formula & symmetry & case & theory & result & measured \\
\hline
hexagonal ErAgSn & P6$_{3}$mc, no. 186 & - & r2SCAN+rVV10 & density 9.55 g/cm³; energy above competing phases -88 meV/atom; states at Fermi level 0.13 per eV per atom & - \\
cubic Zr$_{3}$Al$_{3}$N & Fd$\bar{3}$m, no. 227 & - & HSE06 hybrid DFT & density 5.34 g/cm³; energy above competing phases 41 meV/atom & - \\
tetragonal barium dioxide & I4/mmm, no. 139 & - & r2SCAN meta-GGA & density 5.65 g/cm³; energy above competing phases -188 meV/atom; cohesive energy 4.66 eV/atom & density = 5.43 g/cm³ (tetragonal) \\
triclinic Bi$_{3}$Cu$_{4}$InW$_{8}$O$_{32}$ & P$\bar{1}$, no. 2 & - & r2SCAN meta-GGA & density 7.95 g/cm³; energy above competing phases 28 meV/atom; cohesive energy 5.65 eV/atom & - \\
BeZnGe2As4 & I-42m & - & r2SCAN+rVV10 & density 5.18 g/cm³; energy above competing phases 14 meV/atom; cohesive energy 3.46 eV/atom & - \\
cubic In$_{32}$P$_{31}$S & P$\bar{4}$3m, no. 215 & - & r2SCAN+rVV10 & density 4.72 g/cm³; energy above competing phases 16 meV/atom; cohesive energy 3.44 eV/atom; states at Fermi level 0.10 per eV per atom & - \\
β-zirconium nitride iodide & - & - & r2SCAN+rVV10 & density 6.08 g/cm³; energy above competing phases 16 meV/atom; cohesive energy 5.70 eV/atom & ZrNI (FeOCl type, Pmmn): density = 5.31 g/cm³ (X-ray density, X-ray powder diffraction) \\
tetragonal Cu$_{2}$Sn & P4/nmm, no. 129 & - & r2SCAN meta-GGA & density 8.67 g/cm³; cohesive energy 3.64 eV/atom; states at Fermi level 0.32 per eV per atom & - \\
rhombohedral In$_{3}$Te$_{4}$ & R$\bar{3}$m, no. 166 & - & r2SCAN+rVV10 & density 5.73 g/cm³; energy above competing phases 80 meV/atom; cohesive energy 2.91 eV/atom; states at Fermi level 0.56 per eV per atom & - \\
tetragonal Zr$_{2}$PdSb$_{3}$ & P$\bar{4}$m2, no. 115 & - & r2SCAN meta-GGA & density 8.02 g/cm³; energy above competing phases 88 meV/atom; cohesive energy 4.51 eV/atom; states at Fermi level 0.46 per eV per atom & - \\
Lu16Cu15MoO48 & P-1 & - & r2SCAN+U & density 8.78 g/cm³; energy above competing phases 83 meV/atom; states at Fermi level 0.04 per eV per atom & - \\
orthorhombic Eu$_{3}$Pb$_{7}$ & Cmmm, no. 65 & - & r2SCAN meta-GGA & density 10.45 g/cm³; energy above competing phases 22 meV/atom; cohesive energy 3.15 eV/atom; states at Fermi level 0.61 per eV per atom & - \\
triclinic Tl$_{2}$(IO$_{3}$)$_{3}$ & P$\bar{1}$, no. 2 & - & r2SCAN meta-GGA & density 6.29 g/cm³; energy above competing phases -15 meV/atom; cohesive energy 2.88 eV/atom & - \\
tetragonal LaBiSe & P4/nmm, no. 129 & - & r2SCAN meta-GGA & density 7.95 g/cm³; energy above competing phases -60 meV/atom; cohesive energy 4.57 eV/atom; states at Fermi level 0.08 per eV per atom & - \\
triclinic Mg$_{7}$In$_{8}$MoF$_{40}$ & P$\bar{1}$, no. 2 & - & r2SCAN0 & density 4.38 g/cm³; energy above competing phases 68 meV/atom & - \\
orthorhombic Sb(BF$_{4}$)F$_{4}$ & Cmcm, no. 63 & - & r2SCAN meta-GGA & density 3.38 g/cm³; energy above competing phases 36 meV/atom; cohesive energy 4.18 eV/atom & - \\
tetragonal SrCoSi & P4/nmm, no. 129 & - & r2SCAN meta-GGA & density 4.23 g/cm³; energy above competing phases -15 meV/atom; cohesive energy 4.14 eV/atom; states at Fermi level 0.48 per eV per atom & - \\
tetragonal KPd$_{4}$Sn$_{2}$ & I4/mcm, no. 140 & - & r2SCAN meta-GGA & density 8.19 g/cm³; energy above competing phases 19 meV/atom; cohesive energy 3.85 eV/atom; states at Fermi level 0.41 per eV per atom & - \\
trigonal Fe$_{7}$Ni$_{2}$ & P$\bar{3}$m1, no. 164 & - & r2SCAN meta-GGA & density 8.08 g/cm³; energy above competing phases 24 meV/atom; cohesive energy 4.70 eV/atom; states at Fermi level 0.58 per eV per atom & - \\
cubic Ga$_{8}$Sb$_{7}$N & F$\bar{4}$3m, no. 216 & - & r2SCAN meta-GGA & density 5.64 g/cm³; energy above competing phases 201 meV/atom; cohesive energy 2.92 eV/atom; states at Fermi level 0.23 per eV per atom & - \\
Y3Ni6Ge5 & Immm & - & r2SCAN meta-GGA & density 7.52 g/cm³; energy above competing phases 55 meV/atom; cohesive energy 4.91 eV/atom; states at Fermi level 0.72 per eV per atom & - \\
rhombohedral MgIn$_{2}$Se$_{4}$ (magnesium indium selenide) & R$\bar{3}$m, no. 166 & - & r2SCAN+rVV10 & density 4.98 g/cm³; energy above competing phases -11 meV/atom; cohesive energy 3.47 eV/atom & - \\
Ti4AlBi2 & I4/mcm & - & r2SCAN meta-GGA & density 7.40 g/cm³; energy above competing phases -15 meV/atom; cohesive energy 4.17 eV/atom; states at Fermi level 0.52 per eV per atom & - \\
monoclinic ZrV$_{15}$P$_{64}$ & C2, no. 5 & - & r2SCAN meta-GGA & density 3.52 g/cm³; energy above competing phases 17 meV/atom; cohesive energy 4.10 eV/atom & - \\
orthorhombic TiZn$_{4}$ & Imma, no. 74 & - & r2SCAN+rVV10 & density 7.14 g/cm³; energy above competing phases 22 meV/atom; cohesive energy 2.50 eV/atom; states at Fermi level 0.53 per eV per atom & - \\
InV3O9 & C2/c & - & r2SCAN+U & density 3.14 g/cm³; energy above competing phases 3 meV/atom & - \\
cubic Sr (strontium) & Pm$\bar{3}$m, no. 221 & NSP calculation & r2SCAN meta-GGA & density 2.50 g/cm³; cohesive energy 1.75 eV/atom; states at Fermi level 1.538 per eV per atom & Sr (Fm-3m): density = 2540 kg/m³ (293 K), cohesive energy = 39 kcal/mol (0 K, sublimation energy) \\
CaCd3O4 & Cmmm & - & r2SCAN+rVV10 & density 7.03 g/cm³; energy above competing phases 3 meV/atom; cohesive energy 4.00 eV/atom & - \\
tetragonal SnF$_{4}$ (stannic fluoride) & I4/mmm, no. 139 & - & r2SCAN meta-GGA & density 4.94 g/cm³; cohesive energy 3.98 eV/atom & density = 4.975 g/cm³, cohesive energy = 3.69 eV per atom (heats of formation) \\
monoclinic K$_{2}$In$_{2}$Sb$_{3}$ & P2$_{1}$/c, no. 14 & - & r2SCAN+rVV10 & density 4.61 g/cm³; energy above competing phases -44 meV/atom; cohesive energy 2.70 eV/atom & - \\
monoclinic Pb$_{5}$Zr$_{4}$TiO$_{15}$ (PZT 80/20) & Cm, no. 8 & - & r2SCAN+rVV10 & density 7.90 g/cm³; energy above competing phases 30 meV/atom; cohesive energy 6.21 eV/atom & - \\
monoclinic Pb$_{5}$Te$_{7}$ & C2/m, no. 12 & - & r2SCAN+rVV10 & density 7.70 g/cm³; energy above competing phases 183 meV/atom; cohesive energy 2.98 eV/atom; states at Fermi level 0.46 per eV per atom & - \\